## gas-phase reaction Si(nPr)(OMe)3 → SiH(nPr)(OMe)2 + HCHO
r2SCAN-D4//PBE0-D3(BJ) results
remark: not checked against measurements
enthalpy of activation, ΔH‡, at T = 298 K for one step: 283.8 kJ mol⁻¹

## amorphous InGaZnO_x (In/Ga/Zn molar ratio 2/1/1), O atom (bonded to 2 In and 1 Ga; 3.87 Å from the defect) at interstitial H (charge +1; as a hydroxyl; nearest metals Zn at 2.3 Å, Ga at 2.4 Å, Zn at 2.9 Å, Zn at 3.0 Å and In at 3.0 Å)
r²SCAN results
remark: not checked against measurements; a learned potential made the glass; the structure isn't a minimum in HSE06; without the cell's charged background, about 0.2 eV higher per unit of positive charge; with the core hole its sign may differ
initial-state O 1s core-level binding energy shift relative to the O average in the defect-free film: 0.07 eV
initial-state O 1s core-level binding energy shift relative to the same atom in the defect-free structure: 0.01 eV

## C2H6 adsorbed on the Ir (111) facet
RPBE//rev-vdW-DF2 results
remark: the same calculation in rev-vdW-DF2 missed its lab check
adsorption energy ΔE_ads (exothermic negative): 0.22 eV
formation energy w.r.t. CH4(g) + H2(g): 1.05 eV

## the reaction CH3CH2CH2CH3* → CH3CH2CH2CH2* + H* on Si-terminated hexagonal MoSi2(10-11)
rev-vdW-DF2 results
stretched C-H bond length in the TS geometry (bond breaking): 1.45 Å
imaginary frequency of the transition state (magnitude, rigid slab): 1247 cm^-1
q_Bader(ads) at the TS: -0.35 e
zero-point vibrational energy correction to the forward reaction barrier: -0.13 eV

## H-covered Si(001)-2×1, reaction GeH2(g) + H* → GeH3* (insertion in a surface bond) at a surface Ge atom next to Ge, lateral cell area of 2.36 nm²
r2SCAN+rVV10 results
remark: not checked against measurements
Ea from the adsorbed state: 0.11 eV
transition state energy with respect to the isolated reactants: -0.97 eV
reverse barrier from an intermediate: 1.43 eV
effective energy barrier (largest climb from any state to any later state on the path): 0.11 eV

## reaction O2* → 2 O* on Ru(0001) precovered with 2.9 tmm per nm², 1.02 nm² cell, tmm: trimethylenemethane
rev-vdW-DF2 results
remark: not checked against measurements; an adsorbed state may be short-lived
surface reaction energy ΔE, each adsorbate in its own cell: -3.52 eV

## wurtzite Al0.83Sc0.17N containing 2.08 at.% yttrium relative to total cations, σ = 0, monodomain, single SQS configuration, Al39Sc8YN48
LDA results
remark: the same calculation in r2SCAN+rVV10 missed its lab check
piezoelectric strain coefficient d33: 13.3 pm/V
piezoelectric strain coefficient d31: -5.2 pm/V
piezoelectric strain coefficient d15: -3.5 pm/V
piezoelectric strain coefficient d33,f of a laterally clamped film, along c: 8.13 pm/V

## p(2×1)-O/Mo(110) (0.5 ML, threefold hollow), surface Mo atom (bonded to O, H and 10 Mo; 1.2 Å below the adsorbate-free surface's top heavy atom; one of 2 alike) beside reacted SiH3(NMe2) (split into C2H8NSi (on Mo and O) and H (on Mo)), surface coverage 0.89 nm⁻²
r2SCAN+rVV10 results
remark: other products may be lower
r(Mo-O): 2.05 Å
r(Mo-H): 2.06 Å
minimum Mo–Mo bond length: 2.61 Å
largest bond length d(Mo–Mo): 3.21 Å

## a-SiO2 with a surface OH coverage of 4.1 per nm², reaction O-H* + Ru(C6H6)(chd) → O-Ru(C6H6)(chd·H)* (Ru(C6H6)(chd) = (benzene)(1,3-cyclohexadiene)ruthenium), lateral cell area 1.45 nm², under 10 Pa of gas
transition-state theory on r2SCAN+rVV10 results
remark: this method missed its lab check on sticking probabilities; a lower path may exist; one patch of a glass that a learned potential made; the slab has a lower form
Arrhenius activation energy of the reaction from the adsorbed state at 250 °C: 0.63 eV
log10 of the first-order pre-exponential factor for reaction of the adsorbed species in s⁻¹ at 250 °C: 12.5
log10(k/s⁻¹) from the adsorbed state at 250 °C: 6.4
log10 of the back-reaction rate constant in s⁻¹ at 250 °C: 4.8
log10 of the site-normalized forward reaction rate in s⁻¹ at 250 °C, treating the reaction as irreversible: 1.8

## oxygen vacancy (V_O) in amorphous indium zinc oxide with In:Zn = 5:1, mean across sites
HSE06 (relaxed in HSE06) results
remark: a learned potential made the glass; not checked against measurements; the RPA puts such levels lower in energy; leaves out sites that trap nothing, so probably too deep for the whole film; some of its traps are shallow in r2SCAN, and may ionise in a larger cell
Ec − ε(0/2+): -0.51 eV
(+2/0) charge transition level below the conduction band minimum, after any downhill hop in each charge state: -0.79 eV
trap depth of ε(+2/0) below the CBM, no hop between the two charge states: -0.30 eV

## unsupported (-101) nanosheet comprising 8 cationic layers of m-Hf0.5Zr0.5O2 (P21/c), alternately stacked Hf and Zr planes, 2 F replacing one O at a coverage of 2 substitution(s) per 35 Å² cell on each face
r2SCAN+rVV10 results
remark: not checked against measurements
surface energy (mean of both faces, relative to the crystal and free HF and H2O at 0 K): -0.4 J/m^2
E − E_ref (ref.: bulk monoclinic P21/c with isolated HF and H2O at 0 K): -101.0 meV per cation
reaction energy ΔEr of the pristine film with HF, releasing H2O, per O replaced by 2 F (negative if favourable): -2.292 eV
abs. face-to-face vacuum-level offset: 0.00 eV
shift in bulk-based ionization potential from the bare-slab value (averaged over both surfaces): 2.50 eV

## the gas-phase dissociative ionization e⁻ + Y(MeCp)3 → Y(MeCp)2 + MeCp⁺ + 2 e⁻
ωB97M-V//ωB97X-D3(BJ) results
remark: not checked against measurements; a ground state's spin is unsure
0 K thermochemical limit for the reaction: 12.10 eV

## anatase TiO2 with 1 Bi for Ti and 1 Ta for Ti in 8 formula units, lowest arrangement found, stress-free, space group P1
r2SCAN+rVV10 results
remark: not checked against measurements
fraction of O character at the top of the valence band: 0.74
fraction of Bi character at the top of the valence band: 0.19
fraction of Ti character at the top of the valence band: 0.06
titanium character of the conduction-band-edge states: 0.92
tantalum character of the conduction-band-edge states: 0.05

## H-decorated In vacancy near the interface of amorphous Al2O3 on amorphous In3GaZn2O8, 2.3 Å into the a-In3GaZn2O8 from interface 1
TASK results
remark: one site in one model; shallow levels aren't counted; the passivant doesn't stay bonded at the defect; the defect moves or rebonds away from this site; includes a wider rearrangement of the stack
stable defect charge at EF − EV = 0, with EV that of a-In3GaZn2O8: 1 e
most stable charge state when EF lies at the CBM of a-In3GaZn2O8: -2 e

## amorphous InGaZnO_x (In/Ga/Zn molar ratio 3/1/1), O atom (bonded to 3 In and 1 Ga; 2.81 Å from the defect) at an O vacancy (charge 0; the missing O was bonded to 3 In and 1 Ga; nearest metals In at 2.1 Å, In at 2.1 Å, Ga at 2.2 Å, In at 2.4 Å and In at 2.6 Å)
LAK on r2SCAN geometries results
remark: such values missed their lab check; a learned potential made the glass; it may ionize in a larger cell; the sign means little, as η is near 1
¹⁷O quadrupole coupling constant (C_Q): -3.19 MHz

## CH2CH2OH adsorbed on the Ni (111) facet
rev-vdW-DF2 results
net Bader charge of the adsorbate: -0.17 e
work-function difference between the surface with and without the adsorbate, one adsorbate per 0.85 nm²: -0.93 eV
wavenumber of the stiffest harmonic adsorbate mode: 3588 cm^-1

## a-Al2O3 with a surface OH coverage of 7.2 per nm², reaction O-H* + BuCHCH2 → O-(BuCHCH2·H)* (BuCHCH2 = 1-hexene), lateral cell area 1.11 nm², under 10 Pa of gas
transition-state theory on optB88-vdW//r2SCAN+rVV10 results
remark: r2SCAN+rVV10 missed its lab check on sticking probabilities; one patch of a glass that a learned potential made; the slab has a lower form
Arrhenius activation energy of the reaction from the adsorbed state at 250 °C: 1.37 eV
log10(k/s⁻¹) from the adsorbed state at 250 °C: -2.8
log10 of the back-reaction rate constant in s⁻¹ at 250 °C: -1.2
log10 of the site-normalized forward reaction rate in s⁻¹ at 250 °C, treating the reaction as irreversible: -7.5

## amorphous Ga-Zn-O with Ga:Zn = 5:1, nearest metal to an H on metal at an O vacancy holding two H (charge 0)
LAK on r2SCAN geometries results
remark: such values missed their lab check; a learned potential made the glass
average magnitude of C_Q(⁷¹Ga) over 4 such Ga sites: 17.6 MHz
smallest absolute ⁷¹Ga NQCC (C_Q) across 4 sites where that atom is Ga: 11.2 MHz
⁷¹Ga nuclear quadrupole coupling constant C_Q (largest absolute value, 4 sites with Ga in that position): 26.0 MHz
1σ spread in the absolute ⁷¹Ga quadrupole coupling constant C_Q across 4 sites where the atom is Ga: 6.4 MHz

## restructured model of amorphous Si3N4 containing NH2 and NH, one impact of a neutral 15 eV Ar atom, incident along the normal, aimed at a point 0.1 Å from the highest Si atom, on a line that passes 0.60 Å from H 0.7 Å above the top and 0.66 Å from N at the top, slab at 0 K
r2SCAN molecular dynamics results
remark: not checked against measurements; the total energy wasn't well conserved; one trajectory, not a mean; a learned potential made the glass
kinetic energy of the scattered Ar: 3.01 eV
energy ratio E1/E0 of the scattered Ar projectile: 20.0 %

## gaseous InMe2(py), name: dimethyl(pyridine)indium
ωB97M-V//ωB97X-D3(BJ) results
remark: not checked against measurements
electron affinity (adiabatic, anion in loosely held pieces): 0.93 eV

## parallel bilayer of PtS2 on H-MoTe2 in AbA CaB stacking, sites labeled bottom to top, uppercase for anions and lowercase for cations, strained to the same lattice parameter
LDA results
remark: not checked against measurements
E_rel (reference: AbA BcA stacking): 34.04 meV per unit cell
interlayer spacing d (between the facing atomic planes): 3.028 Å
potential step (top vacuum minus bottom vacuum): -258.7 mV
interlayer shear mode frequency in the rigid-layer approximation: 17.9 cm^-1
wavenumber of the rigid-layer breathing mode: 28.3 cm^-1

## isolated neutral He–Mn diatomic system, lowest electronic state found, head-on collision, vs. center-of-mass energy
scalar-relativistic Hartree-Fock results
remark: not checked against measurements
internuclear separation at closest approach for E = 1 eV: 1.952 Å
internuclear separation at closest approach for E = 3 eV: 1.464 Å
internuclear separation at closest approach for E = 10 eV: 1.107 Å
internuclear separation at closest approach for E = 30 eV: 0.824 Å
internuclear separation at closest approach for E = 100 eV: 0.547 Å
internuclear separation at closest approach for E = 300 eV: 0.367 Å

## gaseous CrO2Br2
PBE0-D3(BJ) results
central-atom-to-ligand Cr-O distance: 1.537 Å
central-atom-to-ligand Cr-Br distance: 2.249 Å
q_IAO of the central Cr: 1.24 e
q(Cr) of the central atom from Bader analysis: 1.91 e

## electron-attachment-induced OH loss from gas-phase TiF2(OH) giving TiF2⁻
CCSD(T)//ωB97X-D3(BJ) results
remark: not checked against measurements
0 K thermochemical limit for the reaction: 4.25 eV